compound, method, remark, Γ_edge per path for hops along the step foot at 25 °C [s⁻¹], Γ_edge per path for hops along the step foot at 100 °C [s⁻¹], Γ_edge per path for hops along the step foot at 250 °C [s⁻¹], Γ_edge per path for hops along the step foot at 400 °C [s⁻¹]
Co adatom at a close-packed Ta(110) step, transition-state theory on PBEsol, the same calculation in r2SCAN+rVV10 missed its lab check on barriers; functionals disagree on its spin, 2000, 140000, 1.7e+07, 2.4e+08
a single Bi adatom at a B step (with a triangular microfacet) of Cu(111), transition-state theory on PBEsol with r²SCAN+rVV10's prefactor, the same calculation in r2SCAN+rVV10 missed its lab check on barriers, 6.4e+06, 7.3e+07, 1.2e+09, 5.5e+09
isolated Hf(ads) at step B (triangular microfacet) of Rh(111), transition-state theory on r²SCAN+rVV10 with PBEsol's prefactor, this method missed its lab check on barriers; the slab's magnetism may be an artefact, 160000, 3.9e+06, 1.5e+08, 1.1e+09